DFT results

an O vacancy with added 2 H near the interface of amorphous Al2O3 on SnO(001), 2.7 Å into the SnO from interface 1 / TASK (remark: one site in one model; one charge is only metastable; the passivant doesn't stay bonded at the defect; includes a wider rearrangement of the stack; the same calculation in HSE06 missed its lab check) / E_t − E_v (+4/+3), SnO -0.85 eV / E_t − E_v (+2/+1), SnO 0.82 eV / E_t − E_v (+1/0), SnO 0.61 eV